According to r2SCAN meta-GGA, a Ga atom (bonded to 5 O; 3.72 Å from the defect) at interstitial H (charge -1; as H on metal; nearest metals Zn at 1.7 Å, In at 1.9 Å, Zn at 2.6 Å, Ga at 2.8 Å and Ga at 3.0 Å) in amorphous InGaZnO4 (cooled at 270 K/ps) (remark: not checked against measurements; a learned potential made the glass; usually not the lowest form at this charge; without the cell's charged background, about 0.2 eV higher per unit of positive charge; with the core hole its sign may differ) has an initial-state Ga 1s binding energy relative to the average for gallium in the defect-free film of -0.05 eV and an initial-state Ga 1s core-level binding energy shift relative to the same atom in the defect-free structure of 0.01 eV.
According to r2SCAN meta-GGA, a Ga atom (bonded to 4 O; to 5 O without the defect; 3.69 Å from the defect) at an O vacancy holding one H (charge -1; as H on metal; the missing O was bonded to 2 Ga and 2 Zn; nearest metals Ga at 1.4 Å, Ga at 1.7 Å, Ga at 2.1 Å, Ga at 3.0 Å and Ga at 3.6 Å) in a-Ga-Zn-O (cation ratio Ga:Zn = 5:1) (remark: not checked against measurements; a learned potential made the glass; metals trap two of the electrons, and in HSE06 such forms are almost never as stable as charge +1; without the cell's charged background, about 0.2 eV higher per unit of positive charge; with the core hole its sign may differ) has an initial-state Ga 1s binding energy relative to the average for gallium in the defect-free film of 0.42 eV and an initial-state Ga 1s core-level binding energy shift relative to the same atom in the defect-free structure of 0.23 eV.
At the r2SCAN meta-GGA level, a Ga atom (neighbours O at 1.88, 1.91, 1.97, 2.00 and 2.15 Å; nearest metal Zn at 2.89 Å) in amorphous phase of In-Ga-Zn-O with 1:1:2 cation stoichiometry (defect-free, quenched sample 3) (remark: not checked against measurements; a learned potential made the glass) shows an initial-state Ga 1s binding energy relative to the average for gallium in the defect-free film of 0.45 eV.
At the r2SCAN meta-GGA level, a Ga atom (bonded to 4 O; 2.84 Å from the defect) at interstitial H (charge -1; as H on metal; nearest metals Ga at 1.8 Å, In at 1.9 Å, Ga at 2.8 Å, In at 3.1 Å and In at 3.3 Å) in amorphous In-Ga-Zn oxide (In:Ga:Zn = 2:2:1) (remark: not checked against measurements; a learned potential made the glass; usually not the lowest form at this charge; without the cell's charged background, about 0.2 eV higher per unit of positive charge; with the core hole its sign may differ) shows an initial-state Ga 1s binding energy relative to the average for gallium in the defect-free film of -0.26 eV and an initial-state Ga 1s core-level binding energy shift relative to the same atom in the defect-free structure of -0.11 eV.
At the r2SCAN meta-GGA level, a Ga atom (bonded to 4 O; 3.28 Å from the defect) at an O vacancy holding one H (charge +1; as H on metal; the missing O was bonded to 3 In and 1 Zn; nearest metals Zn at 1.8 Å, In at 2.2 Å, In at 2.4 Å, In at 2.6 Å and In at 3.2 Å) in amorphous phase of In-Ga-Zn-O with 2:1:2 cation stoichiometry (remark: not checked against measurements; a learned potential made the glass; without the cell's charged background, about 0.2 eV higher per unit of positive charge; with the core hole its sign may differ) shows an initial-state Ga 1s binding energy relative to the average for gallium in the defect-free film of -0.21 eV and an initial-state Ga 1s core-level binding energy shift relative to the same atom in the defect-free structure of -0.21 eV.
According to r2SCAN meta-GGA, a Ga atom (bonded to 5 O; 2.67 Å from the defect) at interstitial H (charge -1; as a hydroxyl; nearest metals Ga at 2.4 Å, Ga at 2.5 Å, In at 2.6 Å, Ga at 2.7 Å and In at 2.9 Å) in amorphous phase of In-Ga-Zn-O with 1:4:1 cation stoichiometry (remark: not checked against measurements; a learned potential made the glass; metals trap two of the electrons, and in HSE06 such forms are almost never as stable as charge +1; includes a lasting rearrangement of the glass; without the cell's charged background, about 0.2 eV higher per unit of positive charge; with the core hole its sign may differ) has an initial-state Ga 1s binding energy relative to the average for gallium in the defect-free film of 0.52 eV and an initial-state Ga 1s core-level binding energy shift relative to the same atom in the defect-free structure of 0.42 eV.
At the r2SCAN meta-GGA level, a Ga atom (bonded to 4 O; 3.96 Å from the defect) at an O vacancy holding one H (charge +1; as H on metal; the missing O was bonded to 3 In and 1 Ga; nearest metals In at 2.1 Å, Ga at 2.1 Å, In at 2.4 Å, In at 2.6 Å and In at 3.3 Å) in a-In-Ga-O (cation ratio In:Ga = 2:1) (remark: not checked against measurements; a learned potential made the glass; without the cell's charged background, about 0.2 eV higher per unit of positive charge; with the core hole its sign may differ) shows an initial-state Ga 1s binding energy relative to the average for gallium in the defect-free film of -0.06 eV and an initial-state Ga 1s core-level binding energy shift relative to the same atom in the defect-free structure of -0.17 eV.
At the r2SCAN meta-GGA level, a Ga atom (bonded to 5 O; 3.67 Å from the defect) at an O vacancy (charge +2; the missing O was bonded to 1 Ga and 3 Zn; nearest metals Zn at 2.2 Å, Zn at 2.4 Å, Ga at 2.7 Å, Zn at 2.9 Å and In at 3.5 Å) in amorphous phase of In-Ga-Zn-O with 1:2:1 cation stoichiometry (remark: not checked against measurements; a learned potential made the glass; without the cell's charged background, about 0.2 eV higher per unit of positive charge; with the core hole its sign may differ) shows an initial-state Ga 1s binding energy relative to the average for gallium in the defect-free film of -0.29 eV and an initial-state Ga 1s core-level binding energy shift relative to the same atom in the defect-free structure of 0.00 eV.
At the r2SCAN meta-GGA level, a Ga atom (bonded to 4 O; 3.49 Å from the defect) at an O vacancy (charge 0; the missing O was bonded to 3 Ga; nearest metals Ga at 1.5 Å, Ga at 1.6 Å, Ga at 2.2 Å, Ga at 3.4 Å and Ga at 3.5 Å) in amorphous Ga2O3 (remark: not checked against measurements; a learned potential made the glass; with the core hole its sign may differ) shows an initial-state Ga 1s binding energy relative to the average for gallium in the defect-free film of 0.27 eV and an initial-state Ga 1s core-level binding energy shift relative to the same atom in the defect-free structure of 0.06 eV.
At the r2SCAN meta-GGA level, a Ga atom (bonded to 4 O; to 5 O without the defect; 2.27 Å from the defect) at an O vacancy (charge +2; the missing O was bonded to 2 In, 1 Ga and 1 Zn; nearest metals In at 2.0 Å, Zn at 2.2 Å, Ga at 2.3 Å, In at 2.7 Å and Zn at 3.3 Å) in amorphous phase of In-Ga-Zn-O with 1:3:6 cation stoichiometry (remark: not checked against measurements; a learned potential made the glass; includes a lasting rearrangement of the glass; without the cell's charged background, about 0.2 eV higher per unit of positive charge; with the core hole its sign may differ) shows an initial-state Ga 1s binding energy relative to the average for gallium in the defect-free film of -0.15 eV and an initial-state Ga 1s core-level binding energy shift relative to the same atom in the defect-free structure of 0.27 eV.
According to r2SCAN meta-GGA, a Ga atom (bonded to 4 O; 3.68 Å from the defect) at interstitial H (charge -1; as a hydroxyl; nearest metals Ga at 2.4 Å, Ga at 2.7 Å, In at 2.7 Å, Ga at 2.9 Å and Ga at 3.6 Å) in a-In-Ga-O (cation ratio In:Ga = 1:5) (remark: not checked against measurements; a learned potential made the glass; metals trap two of the electrons, and in HSE06 such forms are almost never as stable as charge +1; includes a lasting rearrangement of the glass; without the cell's charged background, about 0.2 eV higher per unit of positive charge; with the core hole its sign may differ) has an initial-state Ga 1s binding energy relative to the average for gallium in the defect-free film of -0.44 eV and an initial-state Ga 1s core-level binding energy shift relative to the same atom in the defect-free structure of -0.12 eV.
According to r2SCAN meta-GGA, a Ga atom (bonded to 4 O; 3.01 Å from the defect) at an O vacancy holding two H (charge +2; as one H on metal and a hydroxyl; the missing O was bonded to 2 In, 1 Ga and 1 Zn; nearest metals Ga at 1.8 Å, In at 2.2 Å, Zn at 2.5 Å, In at 2.5 Å and In at 3.6 Å) in amorphous In-Ga-Zn oxide (In:Ga:Zn = 2:3:1) (remark: not checked against measurements; a learned potential made the glass; without the cell's charged background, about 0.2 eV higher per unit of positive charge; with the core hole its sign may differ) has an initial-state Ga 1s binding energy relative to the average for gallium in the defect-free film of -0.01 eV and an initial-state Ga 1s core-level binding energy shift relative to the same atom in the defect-free structure of 0.14 eV.